Computed values

YBaCuFeO5 (space group P4mm), -1% uniaxial deformation along [001] by r²SCAN (remark: not the ground state) -> magnetization M 0.5 μB/atom
Sc3CoPd2 (space group P4/mmm) by LDA+SOC -> magnetization M 0.0 μB/atom
rutile VO2 (space group P42/mnm), +1.5% biaxial strain in the (110) plane by r²SCAN -> magnetization M 0.3 μB/atom
TaVMoS6 (space group P3m1) by rVV10+SOC -> magnetization M 0.1 μB/atom
Ti2Os (space group P-3m1) by r2SCAN-L -> magnetization M 0.4 μB/atom
VFeSb (space group P63/mmc), +1.5% uniaxial deformation along [1-100] by HISS (remark: doubtful) -> magnetization M 1.0 μB/atom
L21 Co2MnGa by HSE12 -> magnetization M 1.9 μB/atom; vs observed: saturation moment per atom = 1.01 μB (cubic Heusler)
Ta2Ti3N5 (space group P-6m2), using the Ta2W3N5 cell parameters by r²SCAN (remark: doubtful: two programs disagree under PBEsol) -> magnetization M 0.3 μB/atom
LaCo2Ga2B (space group P4/mmm), +3.38% shear strain between [100] and [001] by r²SCAN -> magnetization M 0.3 μB/atom
K2CoF2Br2 (space group C2/m), under biaxial strain of +2% in the (001) plane by HSE -> magnetization M 0.4 μB/atom
KRhF6 (space group R-3) by GAM -> magnetization M 0.2 μB/atom
manganese thiochromite (space group P-1) by GGA-PBEsol -> magnetization M 0.0 μB/atom; vs observed: MnCr2S4 (spinel, Fd-3m): saturation moment per atom = 0.186 μB (low temperature, canted Mn sublattice)
L10 NiFe, under biaxial strain of +1% in the (110) plane by vdW-DF2 -> magnetization M 1.6 μB/atom; vs observed: unstrained Fe0.5Ni0.5 (alloy, Fm-3m): saturation moment per atom = 1.56 μB (single crystal, 300 K, disordered, volume magnetization)
HfIrCoIn (space group Imm2) by rev-vdW-DF2 -> magnetization M 0.3 μB/atom
CrSbF6 (space group R-3), under +3% shear between [1-100] and [0001] by AM05+U -> magnetization M 0.4 μB/atom
VCr3Ru4 (space group Im-3m) by GGA-PBEsol -> magnetization M 0.8 μB/atom